Within hybrid DFT (HSE06), InAl7P2As6 (R3m, No. 160) is found to have a calculated widest gap near the Fermi level of 2.044 eV and a calculated gap between filled and empty levels of 2.044 eV.
A (110) slab of Ca3Pt4Ga2 (C2/m, No. 12) (7.8-Å-thick slab) was studied in DFT-PBEsol, where its work function equals 3.4 eV.
The (11-20) surface of Co3PdNi2 (P-6m2) (5.1 Å film) was studied in DFT (r2SCAN), where its surface energy equals 2.1 J/m2.
Within r2SCAN+SOC, a (010) slab of Zr2TiN (Immm, No. 71) (8.1-Å-thick slab) is found to have a density of states within about 0.2 eV of the Fermi level of 0.776 states/eV per atom.
Within DFT (r2SCAN), a neutral H interstitial in Ta2NbMoB4 (Amm2) (24-atom cell, from the pure elements) is found to have a formation energy of 0.9 eV.
Manganese at the cobalt position in FeCoNiAl (F-43m, No. 216) (on 1 of 8 sublattice sites) was studied in hybrid DFT (HSE06) (remark: doubtful), where its net spin moment of the cell equals 44 μB.
Within DFT-PBEsol, a neutral Pt-on-Ge antisite in CaPt4Ge2 (P42/mnm) (28-atom cell) is found to have a density of states within about 0.4 eV of the Fermi level of 0.438 states/eV per atom.
Within DFT-PBEsol, PdAu2In (P4/mmm) is found to have a density of states within about 0.4 eV of the Fermi level of 0.397 states/eV per atom.
Scandium at the plutonium position in PuH3 (P-3m1, No. 164) (on 1 of 12 sublattice sites) was studied in optB86b-vdW, where its density of states within about 0.4 eV of the Fermi level equals 0.952 states/eV per atom, its spin polarisation near the Fermi level equals 8.86 %, its net spin moment of the cell equals 4.932 μB and its largest spin moment on one atom equals 4.796 μB.
Within hybrid DFT (HSE06), a (001) slab of ZrPtGe (Pnma, No. 62) (7.7-Å-thick slab) is found to have a work function of 4.1 eV.
Within DFT (r2SCAN), a (010) slab of CaBiO3 (P21/c, No. 14) (6.0-Å-thick slab) is found to have a calculated smallest direct gap of 1.484 eV.
Within r2SCAN-L, a (010) slab of RbGeF2Cl (P21/m, No. 11) (15.0-Å-thick slab) (remark: doubtful: it includes the strain energy of another functional's geometry) is found to have a surface energy of 0.2 J/m2.
BSi2P (I-42d, No. 122) was studied in hybrid DFT (HSE06), where its lattice constant a equals 4.952 Å, its lattice constant c equals 9.840 Å, its density equals 2.697 g/cm³, its mean distance to the nearest neighbour equals 2.079 Å and its mean distance from B to its 4 nearest neighbours equals 2.010 Å.
Mg substituting for Si (6-fold site) in γ-Si3N4 (Fd-3m) (16.7% Mg) was studied in DFT (r2SCAN), where its lattice constant a equals 7.858 Å, its mean distance from the doped site to its 6 nearest neighbours equals 2.026 Å and its change in volume per atom equals 5.007 %.
P substituting for As in UCu2As2 (P-3m1) (1 in 18) was studied in rVV10, where its density of states within about 0.4 eV of the Fermi level equals 0.732 states/eV per atom, its spin polarisation near the Fermi level equals 88.10 %, its net spin moment of the cell equals 18.01 μB and its largest spin moment on one atom equals 1.861 μB.
Within DFT (r2SCAN), a neutral germanium antisite on the nickel site (site 2 of 3) in Ru3Pd2Ni3Ge8 (Pm, No. 6) (cell size N_atoms = 32) is found to have a density of states within about 0.4 eV of the Fermi level of 0.356 states/eV per atom.
Within r2SCAN+D3(BJ)+SOC, the (11-20) surface of In4P3Sb (R3m) (10.7 Å film) is found to have a surface energy of 0.7 J/m2.
A (001) thin film of Hf2Sn (~14 Å thick) was studied in DFT (LDA), where its calculated band gap equals 0.0 eV.
Within DFT-PBEsol, palladium at the antimony position in famatinite-type Cu3SbSe4 (on 1 of 4 sublattice sites) is found to have a substitution energy of 0.3 eV.
Within MVS, La6IrTe2 (P31m, No. 157) is found to have a density of states within about 0.4 eV of the Fermi level of 1.010 states/eV per atom.
Within DFT-PBEsol, mercury at the aluminum position in SrGaAlS4 (P4/nbm, No. 125) (on 1 of 4 sublattice sites) (remark: doubtful) is found to have a substitution energy of 4.1 eV.
Within DFT (r2SCAN), Al4N3P (P3m1, No. 156) is found to have a volume of 12 Å³/atom.
A free-standing 2D crystal of TaSSe was studied in DFT-PBEsol (remark: doubtful), where its work function equals 5.7 eV.
Within hybrid DFT (HSE06), a (010) slab of AlNbO4 (C2/c, No. 15) (10.1-Å-thick slab) is found to have an ionization potential of 8.0 eV.